DFT results

compound	system	functional	magnetic moment [μB/atom]	measured
nickel	-2.25% uniaxial strain along [110], other dimensions held	GGA-PBEsol	0.7	unstrained Ni (Fm-3m): saturation moment per atom = 0.605 μB (0 K, absolute saturation)